DFT results

Crystal, Space group, Theory, Remark, Mixing energy relative to HfCoPt₂ and HfFePt₂ in the P4/mmm structure [meV/atom], Voigt-Reuss-Hill Poisson ratio ν_VRH, Polycrystalline longitudinal elastic wave velocity v_l [km/s], S-wave velocity of the polycrystalline material [km/s], Elastic Debye temperature θ_D [K]
Hf₃FeCo₂Pt₆, #12, DFT (PBEsol), doubtful: it relaxed to a cell whose proportions differ from the given one's by over 8%, 5.226, 0.280, 4.768, 2.636, 356.2